* polar o-HfO2 (101) (bulk Pmn2_1, free-standing slab, 4 cation layers), indexed on a 3.4 × 5.1 × 3.8 Å cell, bare, faces named by its polarization as cut: PBEsol on r²SCAN+rVV10 geometries (remark: not checked against measurements) energy of the crystal that it was cut from relative to the bulk monoclinic (P21/c) phase 115.1 meV per cation
* slab model of the orthorhombic Pca21 Hf0.5Zr0.5O2 (001) surface (free-standing, 2 cation layers), polar axis c, Hf and Zr in alternate planes, with 1 × (OH⁻ added on the positive face and H⁺ added on the negative face) per 26 Å² cell: r²SCAN on r²SCAN+rVV10 geometries (remark: not checked against measurements) energy of the crystal that it was cut from relative to the bulk monoclinic (P21/c) phase 55.3 meV per cation
* slab model of the tetragonal ZrO2 (110) surface (P42/nmc, free-standing, 6 cation layers), indexed on a 3.6 × 3.6 × 5.2 Å cell, with 1 × (3 O replaced by 2 N) on each face per 26 Å² cell: LDA on r²SCAN+rVV10 geometries (remark: not checked against measurements) energy of the crystal that it was cut from relative to the bulk monoclinic (P21/c) phase 54.7 meV per cation